With DFT-r2SCAN, we obtain for La$_{4}$Sn$_{5}$Ge$_{2}$ (P2/m) a ρ of 6.85 g cm⁻³, a decomposition energy (negative if stable) of 6 meV per atom, a cohesive energy per atom of 4.38 eV/atom and a total DOS at the Fermi energy of 0.39 per eV per atom. Calculations on BaLa$_{2}$Se$_{2}$F$_{4}$ (I4/mmm) with DFT-r2SCAN yield a ρ of 5.91 g cm⁻³, a decomposition energy (negative if stable) of 64 meV per atom and a cohesive energy per atom of 5.64 eV/atom. With DFT-r2SCAN, we obtain for Ni$_{4}$Ga$_{3}$Al (Im-3m) a ρ of 8.24 g cm⁻³, a cohesive energy per atom of 4.28 eV/atom and a total DOS at the Fermi energy of 0.408 per eV per atom. Calculations on MgCdSe$_{4}$ (P2$_{1}$/c) with r2SCAN+rVV10 yield a ρ of 5.38 g cm⁻³, a decomposition energy (negative if stable) of 9 meV per atom and a cohesive energy per atom of 3.06 eV/atom. Calculations on PbGdFeTiO$_{6}$ (P2$_{1}$) with DFT-r2SCAN yield a ρ of 7.84 g cm⁻³, a decomposition energy (negative if stable) of 30 meV per atom and a cohesive energy per atom of 5.94 eV/atom. Calculations on SiP (P2/m) with DFT-r2SCAN yield a ρ of 2.39 g cm⁻³ and a cohesive energy per atom of 4.16 eV/atom. In experiments on SiP (Cmc21), the density is 2.4 g/cm³ (powder). Calculations on MnZr(BO3)2 (R-3) with r2SCAN+U yield a ρ of 4.20 g cm⁻³ and a decomposition energy (negative if stable) of 9 meV per atom. Calculations on CdAu$_{2}$SnS$_{4}$ (C2/m) with DFT-r2SCAN yield a ρ of 6.53 g cm⁻³, a decomposition energy (negative if stable) of 29 meV per atom and a cohesive energy per atom of 3.27 eV/atom. With DFT-r2SCAN, we obtain for SrZnOTe (P6$_{3}$mc) a ρ of 5.24 g cm⁻³, a decomposition energy (negative if stable) of 7 meV per atom and a cohesive energy per atom of 3.91 eV/atom. Calculations on Ba$_{4}$Pb$_{2}$Ti$_{4}$SnNb$_{4}$O$_{24}$ (P-42m) with DFT-r2SCAN yield a ρ of 6.57 g cm⁻³, a cohesive energy per atom of 6.21 eV/atom and a total DOS at the Fermi energy of 0.20 per eV per atom. Calculations on VW (Pm-3m) with DFT-r2SCAN yield a ρ of 13.53 g cm⁻³, a decomposition energy (negative if stable) of 3 meV per atom, a cohesive energy per atom of 6.40 eV/atom and a total DOS at the Fermi energy of 0.86 per eV per atom. Calculations on Cr2TiO7 (C2) with r2SCAN+U yield a ρ of 3.15 g cm⁻³, a decomposition energy (negative if stable) of 139 meV per atom and a total DOS at the Fermi energy of 0.02 per eV per atom. Calculations on Pb$_{2}$Se$_{5}$ (P2$_{1}$2$_{1}$2) with r2SCAN+rVV10 yield a ρ of 6.70 g cm⁻³, a decomposition energy (negative if stable) of 36 meV per atom and a cohesive energy per atom of 3.16 eV/atom. With r2SCAN+rVV10, we obtain for GeNbCl$_{5}$F$_{3}$ (P-1) a ρ of 2.78 g cm⁻³, a decomposition energy (negative if stable) of 34 meV per atom and a cohesive energy per atom of 3.97 eV/atom. Calculations on Ba$_{3}$NTe (Pm-3m) with r2SCAN+rVV10 yield a ρ of 5.69 g cm⁻³, a decomposition energy (negative if stable) of 128 meV per atom, a cohesive energy per atom of 3.91 eV/atom and a total DOS at the Fermi energy of 0.47 per eV per atom. With DFT-r2SCAN, we obtain for SmMoO$_{3}$ (Pnma) a ρ of 7.76 g cm⁻³ and a decomposition energy (negative if stable) of 118 meV per atom. With r2SCAN+rVV10, we obtain for MgP$_{2}$ (Pna2$_{1}$) a ρ of 2.08 g cm⁻³, a decomposition energy (negative if stable) of 78 meV per atom and a cohesive energy per atom of 3.43 eV/atom. With r2SCAN+rVV10, we obtain for Cu3AsS3 (R3c) a ρ of 4.88 g cm⁻³, a decomposition energy (negative if stable) of 72 meV per atom and a cohesive energy per atom of 3.75 eV/atom. In the lab, Cu3AsS3 (I-43m) shows a density of 4.5 g/cm³ (approximate). With DFT-r2SCAN, we obtain for LiPt$_{2}$Ag$_{2}$ (P6$_{3}$/mmc) a ρ of 13.30 g cm⁻³, a cohesive energy per atom of 4.01 eV/atom and a total DOS at the Fermi energy of 0.319 per eV per atom. With DFT-r2SCAN, we obtain for antifluorite Li2S (Fm-3m) a ρ of 1.66 g cm⁻³, a decomposition energy (negative if stable) of -790 meV per atom and a cohesive energy per atom of 3.54 eV/atom. Experiment gives it a density of 1.66 g/cm³ (given as specific gravity) and a cohesive energy of 247.9 kcal/mol (experimental atomization energy per formula unit). Calculations on PbSbPS (R3m) with DFT-r2SCAN yield a ρ of 6.26 g cm⁻³, a decomposition energy (negative if stable) of 123 meV per atom, a cohesive energy per atom of 3.14 eV/atom and a total DOS at the Fermi energy of 0.02 per eV per atom. Calculations on BaLa$_{2}$Th(BO$_{3}$)$_{4}$ (P-1) with DFT-r2SCAN yield a ρ of 5.52 g cm⁻³, a decomposition energy (negative if stable) of 36 meV per atom and a cohesive energy per atom of 7.02 eV/atom. With DFT-r2SCAN, we obtain for CdSc2O4 (Cmcm) a ρ of 5.38 g cm⁻³ and a cohesive energy per atom of 5.98 eV/atom. Calculations on HfIr$_{3}$H (Pm-3m) with DFT-r2SCAN yield a ρ of 19.78 g cm⁻³, a decomposition energy (negative if stable) of 44 meV per atom, a cohesive energy per atom of 6.65 eV/atom and a total DOS at the Fermi energy of 0.24 per eV per atom.